Calculated properties

BaScZn₂Ge₂ (space group P-3m1, trigonal) / PBEsol / elastic stiffness coefficient c33: 75.03 GPa / elastic stiffness coefficient c44: 45.03 GPa / orientationally averaged unscreened plasma frequency: 3.571 eV / free-carrier plasma energy in the ab plane: 4.091 eV / ρ × λ (directional average): 19.75 10⁻¹⁶ Ω m² / in-plane ρλ product: 15.63 10⁻¹⁶ Ω m²
ordered Hf₀.₅Zr₁.₅TaN₃ (space group C2, monoclinic) / r2SCAN / computed bandgap: 0.0 eV
SrAuCuSi₂ (space group I-4m2, tetragonal), uniaxially strained by +1.6% along [001], zero transverse strain / optB88-vdW / density of states within about 0.2 eV of the Fermi energy: 0.318 states/eV per atom / elastic strain energy: 2.114 meV atom⁻¹ / applied uniaxial stress (σ > 0 for tension): 2.349 GPa
MgHfN₂ (space group I4₁/amd, tetragonal), +1.2% [100] uniaxial strain / M11-L / computed bandgap: 1.3 eV
Pb4SnS3Se2 (space group Imm2), -3% biaxial strain in the (100) plane / PBEsol (remark: without LO-TO splitting) / ω_max(Γ): 217 1/cm
Ta₄W₃ (space group I4/mmm, tetragonal) / WC / density of states within about 0.2 eV of the Fermi energy: 0.856 states/eV per atom
ordered Si₀.₅Ge₂.₅Sb₄ (space group Cc, monoclinic) / PBEsol (remark: without LO-TO splitting) / ω_max(Γ): 322 1/cm
Zr₂Mo₂C₃ (space group R-3m, rhombohedral) / MS-B86bl / density of states within about 0.2 eV of the Fermi energy: 0.377 states/eV per atom
Y₂NiZn (space group P4/mmm, tetragonal) / MACE-MPA-0 (machine-learned potential) / elastic stiffness coefficient c44: 28.10 GPa / Poisson's ratio (Hill): 0.315 / polycrystalline longitudinal sound velocity: 4.188 km s⁻¹ / polycrystalline transverse sound velocity: 2.178 km s⁻¹ / elastic-constant Debye temperature T_D: 262.4 K
LuTaO₄ (space group I4₁/a, tetragonal) / r2SCAN (remark: doubtful: two programs disagree under PBEsol) / electron band mass: 2.02 m0
VMo₅Ni₂ (space group P-4m2, tetragonal) / PBEsol / D_calc: 9.745 g/cm3 / mean distance to the closest neighbouring atom: 2.453 Å / cell parameter a: 4.819 Å / lattice constant c: 4.756 Å / mean bond length at the V site for 14-fold coordination: 2.785 Å / mean bond length at the Mo site for 14-fold coordination: 2.789 Å
Rh₂NiZn₄ (space group I4/mmm, tetragonal) / optB86b-vdW / formation energy from the elements: -0.3 eV/atom
BaSO4 (space group Cmcm) / PET-MAD-S 1.6 (machine-learned potential) / bulk modulus B: 48 GPa [experiment: BaSO4 (barite, Pnma): bulk modulus = 58.9 GPa (isotropic polycrystalline average)]
MoGaO3 (space group P21/m) / SCAN (remark: not the ground state) / maximum atom-resolved spin moment: 2.574 μ_B
ordered ZrS₀.₅Se₀.₅Te (space group P3m1, trigonal), +1% [11-20] uniaxial strain / rev-vdW-DF2 / mean atomic volume: 28 Å³ per atom
CrAg3Se4 (space group P-43m) / r2SCAN (remark: without LO-TO splitting) / ω_max(Γ): 286 1/cm